First-principles data

MnSn₂ (manganese distannide) in I4/mcm, Lu atom occupying a Sn lattice site, on 1 of 16 sublattice sites by r²SCAN+rVV10 -> mean density of states in a window of roughly ±0.4 eV centred on E_F 0.589 states/eV per atom, spin polarisation near the Fermi level -31.66 %, total spin magnetic moment of the cell 26.68 Bohr magnetons, highest spin moment of any atom 3.721 Bohr magnetons